Simulation summary

Within r2SCAN, Pt₄PdNi₅(110) surface [#123] (7.6 Å thick) is found to have a specific surface energy of 2.19 J/m^2.
ordered Mg₀.₅Zn₀.₅Hf₀.₅Zr₀.₅(110) surface [#99] (6.5 Å thick) was studied in PBEsol, where its specific surface energy equals 1.59 J/m^2.
The (0001) surface of Ti3Nb2Al2 [R-3m] (13.3 Å film) was studied in AM05 (remark: doubtful: it includes the strain energy of another functional's geometry), where its specific surface energy equals 2.71 J/m^2.
Within r2SCAN, LuVO₃(100) surface [#62] (11.1 Å thick) is found to have a specific surface energy of 1.58 J/m^2.
Within PET-MAD-S 1.6+D3(BJ) (machine-learned potential), SrIn₂N₂(11-20) surface [#194] (7.0 Å thick) is found to have a specific surface energy of 1.20 J/m^2.
BaZn₃Ga(100) surface [#107] (4.5 Å thick) was studied in PET-MAD-S 1.6 (machine-learned potential), where its specific surface energy equals 0.81 J/m^2.
Within r2SCAN, the (001) face of uranium dodecaboride (UB₁₂) [#225] (11.1 Å thick) is found to have a specific surface energy of 4.06 J/m^2.
The (001) face of tantalum dioxide (TaO₂) [#14] (7.6 Å thick) was studied in MACE-MPA-0 (machine-learned potential), where its specific surface energy equals 0.97 J/m^2.
CaYPt₂(110) surface [#123] (12.2 Å thick) was studied in r2SCAN, where its specific surface energy equals 1.05 J/m^2.
Within r2SCAN, Ta₃W₄Mo(110) surface [#123] (9.0 Å thick) is found to have a specific surface energy of 3.18 J/m^2.
Pt₂Pd₂Ni₅(001) surface [#12] (11.0 Å thick) was studied in HSE06 (remark: doubtful: it includes the strain energy of another functional's geometry), where its specific surface energy equals 1.50 J/m^2.
ThCu₂P₂(11-20) surface [#164] (4.0 Å thick) was studied in HSE12s (remark: doubtful: it includes the strain energy of another functional's geometry), where its specific surface energy equals 0.96 J/m^2.
The (110) surface of VWSn [I4/mmm] (4.5 Å film) was studied in HSE06 (remark: doubtful: it includes the strain energy of another functional's geometry), where its specific surface energy equals 1.76 J/m^2.
HfAsP(100) surface [#129] (10.7 Å thick) was studied in SevenNet-l3i5 (machine-learned potential), where its specific surface energy equals 1.47 J/m^2.
ScAg₂InO₄(10-10) surface [#164] (8.4 Å thick) was studied in MACE-MPA-0 (machine-learned potential), where its specific surface energy equals 0.67 J/m^2.
The (110) surface of V8Mo3 [C2/m] (7.9 Å film) was studied in PBEsol, where its specific surface energy equals 3.11 J/m^2.